DFT results

When FePt₂Ni₄(112̄0) surface [R3̄m] (5.3 Å thick layer) is calculated with DFT (PBE), the vacuum work function is 4.69 eV.
When TaNbCN [P-6] is calculated with PET-OMat-S (machine-learned potential), the stiffness matrix element C44 is 152.0 GPa and the Poisson's ratio (Hill) is 0.273.